First-principles data

1. alpha-lithium nitride, (10-10)-oriented surface, 12.5 Å thick: HSE06@PBE electron affinity χ 1.8 eV
2. SnPb4Se4Te (space group R3m), (11-20)-oriented surface, 4.3 Å thick: DFT (PBEsol) electron affinity χ 3.4 eV
3. Sr4As2O (space group I4/mmm), (100)-oriented surface, 12.2 Å thick: DFT (r2SCAN) electron affinity χ 2.7 eV
4. Sb3GaSe4Te2 (space group Cm), 2D sheet, 1L nanosheet: rev-vdW-DF2 (remark: doubtful) electron affinity χ 4.9 eV
5. InI (space group Cmcm), (010) surface, 18.6 Å film: SCAN electron affinity χ 3.1 eV
6. ZrGeO4 (space group I-4m2), (100) surface, 5.8 Å film: DFT (PBE) electron affinity χ 3.8 eV
7. GaInN2 (space group I-42d), (110)-oriented surface, 6.8 Å thick: HSE06@PBE electron affinity χ 4.6 eV
8. As2Se3 (space group C2/m), sheet, 1 layer: HSE06@PBE electron affinity χ 4.1 eV
9. Zn2SrAs2 (space group P-3m1), (11-20)-oriented surface, 8.5 Å thick: DFT (PBE) electron affinity χ 3.1 eV
10. zirconium nitride chloride (ZrNCl), 2D sheet: DFT (PBE) electron affinity χ 4.9 eV
11. GeC (space group P63/mmc), sheet, 3 layers: rSCAN electron affinity χ 4.2 eV
12. AlN, sheet: DFT-LDA electron affinity χ 2.0 eV